Relaxed structures from a DFT study of these cases:
- an O vacancy with added H and OH near the interface of nitrided SiO2 on the polar faces of 4H-SiC
- an O vacancy near the interface of nitrided SiO2 on the polar faces of 4H-SiC

They can include metastable forms and reference structures, such as a clean host or a free molecule. Learned potentials proposed many of the starting structures, and made any amorphous part.

A periodic cell (C83H5N13O62Si122, charge +2), relaxed in r2SCAN:
285
Lattice="11.0972 0 0 -0.4268 11.089 0 -0.4669 -0.38 26.8402" pbc="T T T"
C 7.983 0.699 0.546
C 2.024 2.057 0.713
C 3.286 7.287 0.695
C 0.209 7.947 0.688
C 10.127 2.938 0.795
C 6.341 6.514 0.754
N 5.004 1.375 0.924
C 1.214 5.056 0.864
N 8.373 8.784 0.888
N 5.404 9.564 0.867
N 2.448 10.248 0.942
N 10.542 10.969 0.898
N 7.094 3.605 0.971
N 4.192 4.282 0.972
N 9.25 5.822 1.008
Si 9.728 1.133 1.304
Si 6.678 1.901 1.349
Si 5.027 7.851 1.277
Si 1.993 8.549 1.33
Si 10.045 9.287 1.291
Si 7.102 10.005 1.25
Si 1.575 0.322 1.356
Si 3.756 2.587 1.357
Si 0.762 3.33 1.422
Si 8.775 4.134 1.427
Si 5.841 4.775 1.43
Si 2.943 5.513 1.422
Si 8.049 7.075 1.401
Si 4.138 10.756 1.357
Si -0.159 6.248 1.464
C 9.682 1.131 3.214
C 6.709 1.854 3.244
C 4.993 7.771 3.199
C 1.992 8.495 3.231
C 10.125 9.237 3.211
C 7.128 10.026 3.186
C 4.141 10.731 3.25
C 1.577 0.376 3.251
C 3.712 2.589 3.259
C 0.744 3.331 3.293
C 8.83 4.086 3.299
C 5.855 4.826 3.302
C 2.881 5.561 3.295
C -0.12 6.285 3.319
C 7.98 7.055 3.28
Si 8.837 10.484 3.838
Si 6.275 0.137 3.871
Si 3.286 0.867 3.884
Si 0.299 1.602 3.878
Si 8.406 2.351 3.883
Si 5.425 3.087 3.892
Si 2.452 3.826 3.906
Si 10.546 4.558 3.916
Si 7.556 5.326 3.915
Si 4.583 6.061 3.898
Si 1.591 6.784 3.901
Si 9.69 7.536 3.899
Si 6.699 8.295 3.853
Si 3.71 9.003 3.856
Si 0.721 9.736 3.867
C 6.275 0.135 5.782
C 3.289 0.871 5.787
C 0.299 1.605 5.779
C 8.411 2.348 5.785
C 5.431 3.091 5.789
C 2.447 3.832 5.798
C 10.548 4.566 5.804
C 7.557 5.322 5.803
C 4.58 6.06 5.793
C 1.587 6.788 5.799
C 9.688 7.535 5.793
C 6.694 8.28 5.77
C 3.711 9.001 5.773
C 0.726 9.734 5.773
C 8.836 10.478 5.755
Si 1.58 0.368 6.387
Si 9.689 1.107 6.382
Si 6.706 1.857 6.403
Si 3.726 2.598 6.4
Si 0.736 3.333 6.398
Si 8.832 4.082 6.396
Si 5.852 4.821 6.409
Si 2.875 5.561 6.404
Si -0.128 6.302 6.4
Si 7.978 7.048 6.405
Si 4.994 7.781 6.405
Si 2.007 8.51 6.409
Si 10.117 9.256 6.399
Si 7.128 9.996 6.393
Si 4.14 10.726 6.399
C 1.583 0.364 8.281
C 9.689 1.103 8.275
C 6.705 1.86 8.308
C 3.732 2.602 8.292
C 0.737 3.335 8.293
C 8.827 4.087 8.283
C 5.848 4.819 8.312
C 2.877 5.561 8.295
C -0.133 6.307 8.289
C 7.981 7.043 8.312
C 4.993 7.775 8.31
C 2.005 8.509 8.32
C 10.119 9.259 8.307
C 7.127 9.992 8.303
C 4.139 10.725 8.312
Si -0.117 -0.107 8.92
Si 7.987 0.627 8.916
Si 4.995 1.365 8.923
Si 2.034 2.079 8.878
Si 10.096 2.837 8.855
Si 7.13 3.591 8.921
Si 4.143 4.327 8.936
Si 1.164 5.094 8.882
Si 9.268 5.806 8.919
Si 6.273 6.545 8.932
Si 3.287 7.278 8.944
Si 0.293 8.02 8.94
Si 8.413 8.768 8.927
Si 5.419 9.492 8.931
Si 2.428 10.232 8.939
C 10.089 2.836 10.719
C -0.11 -0.097 10.845
C 7.988 0.631 10.837
C 4.989 1.364 10.84
C 2.045 2.069 10.754
C 7.136 3.593 10.839
C 1.165 5.106 10.755
C 9.272 5.804 10.838
C 6.276 6.544 10.844
C 8.417 8.774 10.838
C 5.413 9.482 10.849
C 4.147 4.329 10.861
C 3.279 7.271 10.865
C 0.28 8.017 10.864
C 2.419 10.227 10.866
Si 0.736 3.337 11.149
Si 9.713 1.144 11.413
Si 6.694 1.867 11.412
Si 8.868 4.07 11.409
Si 7.989 7.044 11.434
Si 7.122 9.99 11.429
Si 4.132 10.72 11.438
Si 1.59 0.395 11.489
Si 3.703 2.605 11.452
Si 5.863 4.824 11.468
Si 2.844 5.543 11.483
Si -0.117 6.277 11.483
Si 4.984 7.747 11.482
Si 1.984 8.493 11.482
Si 10.121 9.277 11.467
C 0.736 3.329 12.881
C 6.681 1.875 13.343
C 8 7.057 13.319
C 7.115 10.002 13.347
C 9.727 1.172 13.36
C 3.692 2.616 13.387
C 8.904 4.057 13.358
C 5.909 4.832 13.403
C 2.825 5.506 13.435
C 4.967 7.721 13.421
C 1.967 8.486 13.38
C 10.115 9.314 13.394
C 4.129 10.711 13.354
C 1.59 0.418 13.499
C -0.127 6.255 13.454
Si 6.249 0.138 13.848
Si 8.413 2.367 13.798
Si 0.379 1.848 13.911
Si 2.212 3.749 13.895
Si -0.359 4.392 13.906
Si 7.663 5.338 13.93
Si 3.676 8.972 13.928
Si 8.814 10.545 13.92
Si 3.323 0.893 13.994
Si 5.412 3.143 13.983
Si 9.684 7.582 13.966
Si 6.693 8.249 13.97
Si 4.546 5.963 14.056
Si 1.57 6.737 14.098
Si 0.724 9.744 14.08
C 0.737 3.304 15.21
H 6.7 8.287 15.459
O 3.632 0.979 15.638
O 8.333 2.222 15.631
O 7.994 5.39 15.558
O 3.508 8.979 15.564
O 8.553 10.789 15.583
N 6.265 0.349 15.749
O 4.554 5.669 15.703
N 9.505 7.784 15.678
N 5.454 3.107 15.775
N 0.746 9.436 15.827
N 1.652 6.809 15.879
H 7.946 3.005 16.073
H 5.553 10.533 16.154
Si 7.947 0.682 16.291
Si 4.964 1.557 16.342
H 0.73 3.283 16.3
Si 2.149 8.453 16.312
Si 9.006 6.326 16.447
O 10.376 5.453 16.72
Si -0.606 8.776 16.711
Si 5.016 4.525 16.765
Si 0.635 6.265 17.206
O 6.146 5.17 17.729
O 8.215 6.786 17.744
O 0.042 7.695 17.737
O 7.868 0.899 17.827
O 3.915 3.922 17.824
O 2.615 8.454 17.834
O 9.752 9.707 17.811
O 4.879 1.525 17.942
O 1.183 5.663 18.622
Si 6.887 6.363 18.552
O 5.955 7.682 18.694
O 0.292 0.646 18.818
Si 3.979 2.618 18.814
O 2.505 2.012 19.007
Si 10.031 10.461 19.223
O 6.026 10.338 19.318
Si 7.616 0.38 19.375
Si 2.473 8.868 19.384
O 2.094 10.442 19.384
Si 1.717 0.745 19.599
O 9.016 -0.252 19.779
Si 5.537 8.828 19.773
O 7.455 5.815 19.943
O 3.952 8.78 20.016
O 10.153 6.218 20.112
Si 0.696 6.376 20.052
O 1.437 7.843 20.094
O 7.426 1.751 20.177
O 4.656 2.848 20.237
O -0.364 9.795 20.55
Si 8.822 5.536 20.779
O 8.934 3.907 20.886
O 1.389 0.861 21.187
O 6.254 8.446 21.152
Si 7.934 2.731 21.395
O 1.204 5.653 21.404
Si 5.135 2.634 21.779
Si 0.203 10.652 21.845
O 6.558 3.399 21.941
O 7.561 10.464 22.14
O 5.44 1.083 22.151
O 8.58 6.174 22.225
O 8.68 1.844 22.52
Si 6.606 9.22 22.519
O 10.503 -0.003 22.772
O 3.974 3.129 22.758
O 1.266 9.89 22.793
Si 8.96 0.323 23.017
Si 1.297 5.787 23.016
O 5.292 9.81 23.236
O 2.349 6.931 23.446
Si 5.269 0.24 23.533
Si 7.735 6.636 23.508
O 7.363 8.197 23.463
O 1.83 4.378 23.566
O 6.398 5.736 23.656
O -0.104 6.131 23.731
O 3.705 0.234 23.845
Si 3.183 3.669 24.057
Si 2.034 10.357 24.157
O 8.601 -0.009 24.571
O 4.593 7.328 24.698
O 6.131 0.865 24.773
O 4.211 4.685 24.781
Si 5.302 5.873 24.829
O 8.637 6.543 24.821
Si 2.996 7.531 24.794
O 2.582 9.068 24.934
O 1.497 0.132 25.113
O 2.652 2.532 25.076
Si 10.126 6.05 25.099
O -0.056 2.158 25.201
O 8.268 2.355 25.342
Si 7.59 0.86 25.517
O 9.975 4.466 25.454
Si 1.42 1.652 25.678
Si 9.731 2.908 25.816
O 2.528 6.703 26.118
O -0.281 7.141 26.12
O 6.14 5.867 26.205
H 0.791 4.682 26.613

A periodic cell (C83H5N13O62Si122, charge +2), relaxed in r2SCAN:
285
Lattice="11.0972 0 0 -0.4268 11.089 0 -0.4669 -0.38 26.8402" pbc="T T T"
C 7.987 0.701 0.547
C 2.029 2.059 0.717
C 3.291 7.288 0.695
C 0.213 7.949 0.688
C 10.132 2.939 0.797
C 6.345 6.515 0.755
N 5.008 1.377 0.925
C 1.218 5.058 0.865
N 8.378 8.786 0.888
N 5.408 9.566 0.867
N 2.453 10.25 0.943
N 10.546 10.971 0.899
N 7.098 3.607 0.972
N 4.196 4.284 0.973
N 9.255 5.824 1.007
Si 9.732 1.135 1.306
Si 6.683 1.903 1.349
Si 5.031 7.853 1.277
Si 1.998 8.551 1.329
Si 10.049 9.289 1.291
Si 7.106 10.007 1.25
Si 1.579 0.324 1.358
Si 3.76 2.588 1.359
Si 0.766 3.332 1.424
Si 8.78 4.136 1.427
Si 5.845 4.777 1.432
Si 2.948 5.514 1.423
Si 8.053 7.076 1.4
Si 4.142 10.758 1.358
Si -0.154 6.25 1.465
C 9.687 1.134 3.215
C 6.713 1.857 3.244
C 4.997 7.773 3.199
C 1.996 8.497 3.231
C 10.129 9.239 3.211
C 7.132 10.028 3.186
C 1.581 0.378 3.252
C 3.716 2.591 3.26
C 0.748 3.334 3.295
C 8.835 4.088 3.3
C 5.859 4.828 3.303
C 2.885 5.563 3.296
C -0.116 6.287 3.32
C 7.984 7.057 3.28
C 4.145 10.733 3.25
Si 8.841 10.486 3.839
Si 6.279 0.14 3.871
Si 3.29 0.869 3.885
Si 0.303 1.605 3.88
Si 8.41 2.353 3.883
Si 5.429 3.089 3.893
Si 2.457 3.829 3.907
Si 10.55 4.561 3.917
Si 7.56 5.328 3.915
Si 4.586 6.063 3.898
Si 1.595 6.786 3.902
Si 9.693 7.539 3.899
Si 6.703 8.297 3.853
Si 3.714 9.006 3.857
Si 0.725 9.738 3.867
C 6.279 0.138 5.781
C 3.293 0.873 5.788
C 0.303 1.608 5.78
C 8.415 2.351 5.785
C 5.435 3.093 5.789
C 2.45 3.834 5.799
C 10.552 4.569 5.804
C 7.561 5.324 5.803
C 4.583 6.063 5.794
C 1.591 6.791 5.799
C 9.692 7.537 5.794
C 6.698 8.282 5.77
C 3.714 9.004 5.773
C 0.73 9.736 5.774
C 8.839 10.48 5.755
Si 1.585 0.371 6.388
Si 9.693 1.11 6.382
Si 6.709 1.859 6.403
Si 3.73 2.6 6.401
Si 0.739 3.335 6.399
Si 8.836 4.084 6.396
Si 5.855 4.824 6.409
Si 2.879 5.563 6.405
Si -0.124 6.304 6.4
Si 7.982 7.05 6.405
Si 4.997 7.784 6.405
Si 2.011 8.513 6.409
Si 10.121 9.259 6.399
Si 7.132 9.998 6.393
Si 4.144 10.729 6.4
C 1.587 0.367 8.282
C 9.694 1.106 8.275
C 6.709 1.863 8.307
C 3.736 2.604 8.292
C 0.74 3.339 8.295
C 8.831 4.09 8.282
C 5.851 4.823 8.31
C 2.88 5.563 8.297
C -0.129 6.31 8.29
C 7.984 7.046 8.312
C 4.996 7.778 8.31
C 2.009 8.513 8.321
C 10.123 9.262 8.308
C 7.13 9.995 8.302
C 4.142 10.728 8.31
Si -0.113 -0.103 8.921
Si 7.99 0.631 8.917
Si 4.999 1.368 8.925
Si 2.038 2.081 8.881
Si 10.099 2.84 8.856
Si 7.133 3.594 8.92
Si 4.147 4.328 8.936
Si 1.167 5.097 8.883
Si 9.271 5.807 8.917
Si 6.275 6.548 8.93
Si 3.291 7.281 8.944
Si 0.297 8.024 8.938
Si 8.415 8.773 8.925
Si 5.422 9.496 8.931
Si 2.433 10.237 8.941
C 10.092 2.839 10.72
C -0.106 -0.093 10.848
C 7.992 0.636 10.832
C 4.994 1.368 10.837
C 2.049 2.072 10.756
C 7.141 3.598 10.832
C 1.168 5.109 10.76
C 9.275 5.806 10.84
C 6.278 6.547 10.843
C 8.418 8.78 10.837
C 5.415 9.486 10.847
C 4.15 4.331 10.859
C 3.282 7.273 10.866
C 0.284 8.021 10.866
C 2.425 10.231 10.868
Si 0.738 3.337 11.152
Si 9.713 1.147 11.415
Si 6.698 1.873 11.418
Si 8.868 4.068 11.412
Si 7.99 7.049 11.421
Si 7.12 10.001 11.432
Si 1.596 0.398 11.493
Si 3.709 2.605 11.457
Si 5.866 4.824 11.466
Si 2.85 5.544 11.482
Si -0.116 6.281 11.473
Si 4.986 7.753 11.478
Si 1.991 8.499 11.482
Si 10.123 9.283 11.458
Si 4.139 10.728 11.45
C 0.74 3.331 12.884
C 6.686 1.88 13.316
C 8 7.059 13.317
C 7.113 10.011 13.337
C 9.73 1.175 13.358
C 3.697 2.617 13.387
C 8.907 4.055 13.364
C 5.91 4.833 13.399
C 2.829 5.506 13.433
C 4.967 7.721 13.421
C 1.974 8.488 13.383
C 10.116 9.313 13.401
C 4.136 10.716 13.354
C 1.595 0.419 13.507
C -0.124 6.256 13.479
Si 8.405 2.359 13.821
Si 6.248 0.151 13.929
Si 0.38 1.845 13.914
Si 2.221 3.743 13.896
Si -0.36 4.379 13.912
Si 7.658 5.328 13.917
Si 9.69 7.574 13.896
Si 6.683 8.269 13.936
Si 3.689 8.989 13.932
Si 8.804 10.558 13.914
Si 3.338 0.894 14.012
Si 5.425 3.132 13.993
Si 4.552 5.96 14.06
Si 1.586 6.737 14.09
Si 0.734 9.748 14.072
C 0.74 3.303 15.213
H 6.736 8.28 15.435
O 3.643 0.988 15.641
O 8.378 2.199 15.623
O 7.979 5.404 15.555
O 3.519 8.952 15.564
O 8.555 10.738 15.581
N 6.289 0.385 15.692
O 4.556 5.662 15.703
N 9.406 7.838 15.723
N 5.467 3.095 15.774
H 8.503 8.335 15.754
N 0.761 9.413 15.829
N 1.655 6.797 15.874
H 7.85 2.913 16.036
Si 7.868 0.617 16.254
Si 5.051 1.464 16.316
H 0.734 3.274 16.302
Si 2.182 8.429 16.307
Si 8.983 6.252 16.492
O 10.392 5.474 16.667
Si 5.017 4.493 16.751
Si -0.54 8.83 16.777
Si 0.665 6.251 17.2
O 6.14 5.163 17.722
O 0.016 7.66 17.725
O 7.896 0.867 17.799
O 3.916 3.91 17.819
O 8.2 6.777 17.758
O 2.595 8.396 17.84
O 9.775 9.72 17.849
O 4.92 1.513 17.926
O 1.171 5.644 18.621
Si 6.853 6.348 18.568
O 5.941 7.676 18.703
Si 3.998 2.583 18.777
O 0.264 0.677 18.861
O 2.518 1.977 18.962
Si 7.595 0.38 19.334
O 6.004 10.339 19.325
O 2.046 10.41 19.338
Si 10.011 10.494 19.271
Si 2.457 8.849 19.38
Si 1.722 0.74 19.59
O 8.979 -0.268 19.791
Si 5.521 8.835 19.773
O 7.444 5.805 19.948
O 3.932 8.777 20.017
O 7.412 1.749 20.146
O 10.142 6.196 20.103
Si 0.683 6.357 20.058
O 1.409 7.829 20.086
O 4.633 2.816 20.224
O -0.377 9.815 20.583
Si 8.812 5.516 20.782
O 8.925 3.889 20.876
O 1.443 0.85 21.188
O 6.237 8.449 21.153
Si 7.912 2.716 21.374
O 1.196 5.64 21.408
Si 5.12 2.623 21.761
O 6.539 3.397 21.912
Si 0.219 10.673 21.864
O 5.44 1.079 22.153
O 8.582 6.155 22.228
O 7.599 10.428 22.156
O 8.643 1.833 22.511
Si 6.611 9.209 22.522
O 3.964 3.123 22.747
O 10.524 0.059 22.779
O 1.264 9.89 22.813
Si 8.966 0.325 23.02
Si 1.295 5.781 23.021
O 5.307 9.813 23.245
O 2.348 6.928 23.443
Si 5.277 0.242 23.537
Si 7.734 6.614 23.512
O 7.345 8.168 23.464
O 1.828 4.374 23.572
O 6.406 5.703 23.663
O -0.105 6.132 23.731
O 3.713 0.229 23.856
Si 3.183 3.659 24.052
Si 2.043 10.353 24.172
O 8.612 -0.003 24.576
O 4.599 7.312 24.683
O 6.138 0.871 24.775
O 4.212 4.671 24.78
Si 5.304 5.856 24.828
O 8.639 6.535 24.824
Si 3.003 7.522 24.791
O 2.594 9.059 24.94
O 1.506 0.125 25.129
O 2.655 2.523 25.073
Si 10.13 6.049 25.102
O -0.052 2.153 25.204
O 8.274 2.36 25.343
Si 7.597 0.864 25.518
O 9.986 4.465 25.457
Si 1.423 1.648 25.683
Si 9.737 2.907 25.818
O 2.538 6.696 26.117
O -0.277 7.143 26.12
O 6.138 5.863 26.206
H 0.796 4.683 26.615

A periodic cell (C83H5N13O62Si122, charge +2), relaxed in r2SCAN:
285
Lattice="11.0972 0 0 -0.4268 11.089 0 -0.4669 -0.38 26.8402" pbc="T T T"
C 7.984 0.7 0.547
C 2.025 2.058 0.716
C 3.286 7.288 0.696
C 0.209 7.948 0.69
C 10.127 2.939 0.798
C 6.341 6.515 0.756
N 5.004 1.377 0.927
C 1.214 5.057 0.867
N 8.374 8.786 0.891
N 5.405 9.566 0.869
N 2.449 10.25 0.945
N 10.542 10.971 0.901
N 7.094 3.607 0.975
N 4.192 4.284 0.976
N 9.25 5.824 1.011
Si 9.728 1.135 1.305
Si 6.68 1.902 1.349
Si 5.027 7.853 1.277
Si 1.993 8.551 1.33
Si 10.046 9.289 1.292
Si 7.102 10.007 1.251
Si 1.575 0.324 1.358
Si 3.756 2.588 1.358
Si 0.762 3.331 1.423
Si 8.776 4.135 1.428
Si 5.841 4.777 1.433
Si 2.944 5.514 1.424
Si 8.049 7.076 1.401
Si 4.138 10.758 1.358
Si -0.158 6.249 1.465
C 9.683 1.133 3.217
C 6.709 1.856 3.246
C 4.993 7.773 3.2
C 1.992 8.497 3.233
C 10.125 9.239 3.213
C 7.128 10.028 3.188
C 1.577 0.378 3.254
C 3.712 2.591 3.262
C 0.745 3.333 3.296
C 8.831 4.088 3.302
C 5.855 4.828 3.305
C 2.882 5.563 3.297
C -0.119 6.287 3.321
C 7.98 7.057 3.282
C 4.141 10.733 3.252
Si 8.837 10.487 3.84
Si 6.276 0.14 3.872
Si 3.286 0.869 3.886
Si 0.299 1.605 3.88
Si 8.406 2.353 3.884
Si 5.425 3.089 3.893
Si 2.453 3.828 3.908
Si 10.547 4.561 3.918
Si 7.557 5.328 3.916
Si 4.583 6.063 3.899
Si 1.591 6.786 3.903
Si 9.69 7.538 3.9
Si 6.699 8.297 3.853
Si 3.71 9.006 3.857
Si 0.722 9.738 3.868
C 6.276 0.138 5.784
C 3.29 0.874 5.79
C 0.3 1.608 5.782
C 8.412 2.351 5.787
C 5.432 3.093 5.792
C 2.447 3.834 5.801
C 10.549 4.569 5.806
C 7.557 5.324 5.806
C 4.58 6.063 5.796
C 1.588 6.791 5.802
C 9.689 7.537 5.796
C 6.695 8.283 5.773
C 3.711 9.004 5.776
C 0.727 9.737 5.776
C 8.836 10.48 5.757
Si 1.581 0.371 6.39
Si 9.69 1.111 6.384
Si 6.706 1.86 6.404
Si 3.727 2.6 6.402
Si 0.736 3.335 6.401
Si 8.834 4.084 6.397
Si 5.851 4.824 6.409
Si 2.876 5.563 6.406
Si -0.127 6.304 6.401
Si 7.979 7.05 6.405
Si 4.994 7.784 6.405
Si 2.008 8.514 6.411
Si 10.118 9.259 6.4
Si 7.129 9.999 6.393
Si 4.14 10.73 6.4
C 1.585 0.368 8.284
C 9.691 1.107 8.278
C 6.706 1.863 8.311
C 3.733 2.605 8.294
C 0.737 3.339 8.297
C 8.828 4.09 8.285
C 5.848 4.822 8.313
C 2.878 5.564 8.299
C -0.132 6.31 8.292
C 7.982 7.046 8.315
C 4.992 7.779 8.313
C 2.006 8.513 8.325
C 10.121 9.263 8.31
C 7.128 9.996 8.305
C 4.139 10.729 8.313
Si -0.115 -0.103 8.925
Si 7.988 0.632 8.917
Si 4.996 1.369 8.929
Si 2.035 2.081 8.884
Si 10.097 2.84 8.859
Si 7.131 3.594 8.923
Si 4.143 4.328 8.938
Si 1.164 5.097 8.886
Si 9.27 5.807 8.917
Si 6.272 6.546 8.926
Si 3.287 7.281 8.943
Si 0.293 8.024 8.943
Si 8.415 8.774 8.923
Si 5.418 9.499 8.928
Si 2.429 10.238 8.945
C 10.089 2.84 10.723
C -0.109 -0.093 10.85
C 7.991 0.64 10.84
C 4.991 1.369 10.842
C 2.046 2.072 10.758
C 7.138 3.599 10.836
C 1.166 5.111 10.761
C 9.276 5.804 10.843
C 6.276 6.546 10.843
C 8.417 8.78 10.839
C 4.146 4.331 10.863
C 3.276 7.273 10.874
C 0.281 8.021 10.868
C 5.414 9.49 10.85
C 2.422 10.232 10.872
Si 0.736 3.339 11.156
Si 9.716 1.149 11.424
Si 6.694 1.875 11.426
Si 8.866 4.067 11.418
Si 7.995 7.044 11.403
Si 7.123 10.006 11.414
Si 1.592 0.4 11.5
Si 3.704 2.605 11.462
Si 5.861 4.82 11.471
Si 2.844 5.541 11.491
Si -0.114 6.282 11.489
Si 4.98 7.754 11.453
Si 1.983 8.503 11.49
Si 10.125 9.284 11.472
Si 4.132 10.732 11.457
C 0.736 3.333 12.887
C 6.685 1.878 13.325
C 8.002 7.055 13.323
C 9.725 1.175 13.361
C 3.692 2.618 13.388
C 8.904 4.058 13.363
C 5.905 4.83 13.402
C 2.826 5.51 13.441
C 1.969 8.489 13.384
C 10.115 9.317 13.398
C 7.111 10.011 13.362
C 4.132 10.718 13.361
C 1.59 0.421 13.508
C -0.131 6.26 13.461
C 4.968 7.726 13.452
Si 6.692 8.264 13.709
Si 8.406 2.364 13.829
Si 6.235 0.162 13.948
Si 0.377 1.849 13.919
Si 2.215 3.744 13.903
Si -0.36 4.391 13.915
Si 7.652 5.32 13.934
Si 3.666 9.001 13.946
Si 8.823 10.555 13.941
Si 3.327 0.898 14.019
Si 5.417 3.131 14.003
Si 9.694 7.592 13.978
Si 4.547 5.943 14.073
Si 1.57 6.738 14.105
Si 0.725 9.749 14.089
C 0.738 3.306 15.216
O 3.637 0.985 15.645
O 8.393 2.218 15.626
O 7.977 5.413 15.555
O 3.498 8.942 15.572
O 8.54 10.775 15.583
N 6.285 0.397 15.704
O 4.567 5.675 15.714
N 9.464 7.794 15.686
N 5.442 3.1 15.777
H 6.312 8.31 15.811
H 7.079 8.337 15.816
N 0.735 9.422 15.831
N 1.64 6.797 15.881
H 7.991 2.983 16.082
Si 7.866 0.649 16.268
Si 5.038 1.473 16.328
H 0.732 3.28 16.305
Si 2.139 8.438 16.323
Si 9.002 6.317 16.458
O 10.369 5.445 16.707
Si -0.62 8.779 16.723
Si 5.017 4.496 16.766
Si 0.628 6.253 17.209
O 6.146 5.16 17.728
O 0.019 7.679 17.733
O 7.885 0.905 17.81
O 3.913 3.919 17.83
O 8.208 6.774 17.753
O 2.594 8.423 17.843
O 9.739 9.698 17.825
O 4.91 1.52 17.935
O 1.17 5.653 18.625
Si 6.876 6.346 18.563
O 5.955 7.675 18.69
O 0.292 0.638 18.812
Si 3.991 2.593 18.79
O 2.514 1.987 18.976
Si 10.018 10.47 19.23
Si 7.608 0.389 19.343
O 6.029 10.334 19.321
Si 2.469 8.853 19.39
O 2.085 10.423 19.384
Si 1.721 0.736 19.585
O 9.007 -0.234 19.784
Si 5.537 8.829 19.766
O 7.448 5.807 19.953
O 3.951 8.766 20.011
O 10.146 6.208 20.117
Si 0.688 6.365 20.058
O 1.427 7.832 20.101
O 7.409 1.75 20.165
O 4.637 2.828 20.232
O -0.376 9.801 20.557
Si 8.817 5.522 20.785
O 8.928 3.895 20.886
O 6.249 8.44 21.147
O 1.398 0.861 21.175
Si 7.917 2.721 21.384
O 1.197 5.64 21.409
Si 5.124 2.628 21.768
Si 0.203 10.663 21.842
O 6.544 3.399 21.928
O 7.579 10.44 22.147
O 5.436 1.081 22.154
O 8.579 6.158 22.234
O 8.653 1.836 22.519
Si 6.605 9.209 22.515
O 10.511 0.026 22.773
O 3.967 3.127 22.756
O 1.262 9.896 22.794
Si 8.961 0.321 23.014
Si 1.294 5.78 23.019
O 5.295 9.808 23.234
O 2.349 6.923 23.446
Si 5.27 0.237 23.532
Si 7.731 6.623 23.512
O 7.346 8.179 23.465
O 1.824 4.372 23.576
O 6.398 5.717 23.665
O -0.105 6.131 23.735
O 3.708 0.228 23.855
Si 3.181 3.663 24.056
Si 2.033 10.355 24.158
O 8.608 -0.007 24.573
O 4.592 7.32 24.7
O 6.132 0.86 24.775
O 4.206 4.678 24.786
Si 5.298 5.864 24.832
O 8.634 6.541 24.826
Si 2.994 7.526 24.793
O 2.575 9.061 24.933
O 1.498 0.128 25.121
O 2.654 2.526 25.078
Si 10.124 6.05 25.101
O -0.056 2.156 25.205
O 8.268 2.357 25.346
Si 7.593 0.859 25.514
O 9.976 4.466 25.46
Si 1.42 1.649 25.678
Si 9.731 2.907 25.816
O 2.526 6.701 26.12
O -0.283 7.141 26.123
O 6.137 5.862 26.209
H 0.791 4.683 26.616
